DFT results

C11H11ClN2O (space group P2_1, No. 4) by r2SCAN+rVV10 -> VB1–VB2 splitting 0.01 eV
Sr3Te2Se (space group P-3m1, No. 164) by r2SCAN+rVV10 shifted to the HSE06 gap -> theoretical absorption onset relative to the band gap 0.74 eV, photon energy at which the direct absorption coefficient reaches 10 μm⁻¹ 3.43 eV, absorption coefficient at 589 nm from direct transitions 0.00 per μm, η_max of an ideal 0.5 μm thick solar cell (direct transitions only) 2.0 %